Compound; System; Functional; Remark; A_iso(²⁹Si) [MHz]; Anisotropic part b of the silicon-29 hyperfine interaction (where A∥ = a + 2b) [MHz]
zircon-type O4SiZr; zirconium-site vacancy (VZr), charge -1, spin 1/2, about C1 symmetry, nucleus: Si with 4 O at 1.61 to 1.70 Å, 1.7 Å from the atom with the most spin; HSE06 hybrid DFT; "this charge is never the stable one; the state is in doubt; the isotropic part lacks core polarization"; 32.9; -1.01